Simulation summary

| Crystal | Symmetry | Case | Theory | Remark | Migration barrier for diffusion within the (010) plane (without zero-point energy) [eV] | Migration barrier for diffusion within the (010) plane (with zero-point energy) [eV] |
|---|---|---|---|---|---|---|
| zirconium disilicide | Cmcm | diffusion of interstitial fluorine | r²SCAN | not checked against measurements | 0.63 | 0.60 |